vacant O site near the boundary between non-crystalline La2O3 and non-crystalline SiO2, mixed La/Si coordination (1 La, 2 Si), 1.5 Å inside a-SiO2 from interface 2 | DFT-HSE06 (remark: one site in one model; shallow levels aren't counted; includes a wider rearrangement of the stack) | stable charge with the Fermi level at the VBM of amorphous La2O3 2 e | stable charge with the Fermi level at the CBM of amorphous La2O3 0.00 e